Computed values

CuAl2 in I4/mcm, Ga migration by the vacancy mechanism, on Al's site, paired with a vacancy of Al / optB86b-vdW on r²SCAN geometries (remark: not checked against measurements) / impurity–vacancy binding energy (positive if attractive): 0.07 eV
moly disilicide (MoSi₂) in I4/mmm, #139, Pt diffusion by exchange with a vacancy, substitutional on the Mo site, paired with V_Mo / PBEsol on r²SCAN geometries (remark: not checked against measurements; may not be converged with the cell's size) / impurity–vacancy binding energy (positive if attractive): 0.27 eV